DFT results

α-Fe$_2$O$_3$ (R-3c, no. 167), phosphorus on the oxygen site ($\mathrm{P_{O}}$), 16.7% P-doped by LDA => density of states within about 0.4 eV of the Fermi level 0.752 states/eV per atom, spin polarisation near the Fermi level -46.04 %, net spin moment of the cell 8.962 μB, largest spin moment on one atom 2.726 μB
rock-salt RbH (Fm-3m), (110) surface, 8.4 Å film by LDA (VWN) (remark: doubtful: it includes the strain energy of another functional's geometry) => surface energy 0.32 J/m2
tetragonal Sr$_2$VTaO$_6$ (P4/mmm, no. 123) by LDA => net magnetic moment 0.18 μB/atom
monoclinic ordered PbBiFeZr$_{0.5}$Ti$_{0.5}$O$_6$ (C2, no. 5) by r2SCAN (remark: not the ground state) => volume 13.8 Å³/atom
orthorhombic KHg$_2$ (Imma, no. 74), neutral potassium vacancy ($\mathrm{V_{K}}$), 24-atom simulation cell, K-rich chemical potentials by PBEsol => formation energy 1.28 eV
RhGe (P63mc), (11-20) surface, 3.7 Å film by PBE => surface energy 0.31 J/m2
orthorhombic AuSn$_2$Sb$_2$ (Aea2, no. 41) by PBE+D3(BJ) (remark: doubtful) => density of states within about 0.2 eV of the Fermi level 0.490 states/eV per atom
ordered Hf$_{0.5}$Zr$_{0.5}$O$_2$, (010)-oriented slab, thickness ≈ 10 Å, indices referred to the ordered cell by r2SCAN => electron affinity 3.49 eV
trigonal MoReS$_3$Te (P3m1, no. 156), antimony on the tellurium site ($\mathrm{Sb_{Te}}$), on 1 of 4 sublattice sites by PBE+D3(BJ) => lattice constant a 3.184 Å, lattice constant c 12.59 Å, mean distance from the doped site to its 3 nearest neighbours 2.793 Å, change in volume per atom 0.087 %
Sn2GeSeTe2 (P3m1) by MACE-MPA-0 (machine-learned potential) => formation energy -0.27 eV/atom
rhombohedral NiSnSb$_2$ (R3m, no. 160), (11-20) surface plane, 4.2-Å-thick slab by PBEsol => work function 4.60 eV
MgZrN2 (R-3m), Al substituting for Mg, 1 in 7 by PBEsol => substitution energy 0.23 eV
Cd2Zn3S3Te2 (R3m), In substituting for Cd (next to 1 S and 3 Te), 25% In by r2SCAN (remark: doubtful) => net spin moment of the cell 0.416 μB, largest spin moment on one atom 0.069 μB
TaNbAsP (Imm2), (010) surface, 6.8 Å film by r2SCAN => density of states within about 0.2 eV of the Fermi level 0.507 states/eV per atom
rhombohedral ordered Mg$_{0.5}$Cd$_{0.5}$S$_{0.5}$Se$_{0.5}$ (R3m, no. 160), (11-20) surface plane, 6.2-Å-thick slab by PBE+D4 => electron affinity 3.70 eV
tetragonal ordered Si$_{0.5}$Ge$_{2.5}$C (P-42m, no. 111), phosphorus on the germanium site ($\mathrm{P_{Ge}}$) (next to 4 Ge), on 1 of 20 sublattice sites by LDA => density of states within about 0.4 eV of the Fermi level 0.114 states/eV per atom
tetragonal NbP (I4$_1$md, no. 109), (110) surface plane, 3.5-Å-thick slab by PBE (remark: doubtful: it includes the strain energy of another functional's geometry) => surface energy 2.09 J/m2
A15 Nb3Ga (Pm-3n), Al substituting for Ga, 12.5% Al by LDA (VWN) => density of states within about 0.4 eV of the Fermi level 1.275 states/eV per atom
cubic SrF$_2$, (111) surface plane, 13.5-Å-thick slab by PBEsol => ionization energy 7.70 eV; vs expt.: SrF2 (Fm-3m): ionisation energy 10.96 eV (printed as work function, counted from valence band top)
211 MAX phase V$_2$AlC by r2SCAN => density of states within about 0.2 eV of the Fermi level 0.538 states/eV per atom
AuCu3-type YSn3 (Pm-3m), Hf substituting for Y, 25% Hf by PBEsol (remark: doubtful) => density of states within about 0.4 eV of the Fermi level 0.550 states/eV per atom
Mg3P2 (Pn-3m), (111) surface, 13.8 Å film by PBEsol => ionization energy 4.39 eV
CdSe, (110)-oriented slab, ≈9 Å thick, Se → S substitution at the outermost Se sites by HSE06@PBE => ionization energy 6.43 eV
cubic VZn$_3$ (Pm-3m, no. 221), (111) surface plane, 4.3-Å-thick slab by AM05 => surface energy 2.13 J/m2